Simulation summary

Calculations on Ag7YF12 (P-1) with r2SCAN yield an electron DOS effective mass of 13 m₀, an effective density of states at the conduction band edge at 300 K of 1.1e+21 cm⁻³, a gap to the next-higher conduction band in the same spin channel of 0.01 eV, a hole eff. mass of 29 m₀, a density of states effective mass of holes of 20 m₀ and an effective density of states in the valence band at 300 K of 2.2e+21 cm⁻³.
Calculations on Tl2Fe2Cl7 (Cm) with r²SCAN+U+rVV10 yield an electron DOS effective mass of 22 m₀, an effective density of states at the conduction band edge at 300 K of 2.6e+21 cm⁻³, a gap to the next-higher conduction band in the same spin channel of 0.00 eV, a density of states effective mass of holes of 21 m₀, an effective density of states in the valence band at 300 K of 2.5e+21 cm⁻³ and an energy offset ΔE to the next same-spin valence band of 0.39 eV.
Calculations on lithium iridate (C2/c) with r2SCAN yield an electron DOS effective mass of 18 m₀, an effective density of states at the conduction band edge at 300 K of 1.9e+21 cm⁻³, an energy distance from the lowest conduction band to the next of 0.00 eV, a hole eff. mass of 13 m₀, a density of states effective mass of holes of 17 m₀ and an effective density of states in the valence band at 300 K of 1.8e+21 cm⁻³.
With r2SCAN, we obtain for Sr5NbN4F2 (Amm2) an electron DOS effective mass of 1.3 m₀, an effective density of states at the conduction band edge at 300 K of 3.6e+19 cm⁻³, a gap to the next-higher conduction band in the same spin channel of 0.35 eV, a hole eff. mass of 1.4 m₀, a density of states effective mass of holes of 1.4 m₀ and an effective density of states in the valence band at 300 K of 4.2e+19 cm⁻³.